{"formula": "NiRu(101)", "sg": "P4/mmm", "case": "film 10.6 angstroms in thickness", "xc": "BLYP", "remark": "doubtful: it includes the strain energy of another functional's geometry", "surface energy σ [J m⁻²]": 1.57}
{"formula": "ThRhAl", "sg": "P-62m", "case": "(10-10) surface, 18.4 Å film", "xc": "r²SCAN", "surface energy σ [J m⁻²]": 1.54}
{"formula": "HfGeZrTiO8", "sg": "P2", "xc": "revTPSS", "remark": "doubtful: it includes the strain energy of another functional's geometry", "E_form [eV/atom]": -2.84}
{"formula": "ordered Sb0.5PAs0.5Ga", "sg": "Imm2", "xc": "GGA-PBE", "lattice parameter along the a axis [Å]": 3.919, "b-axis length [Å]": 14.11, "c [Å]": 5.169, "density [g/cm³]": 4.626, "mean nearest-neighbour (NN) spacing [Å]": 2.471, "shortest interatomic distance [Å]": 2.361}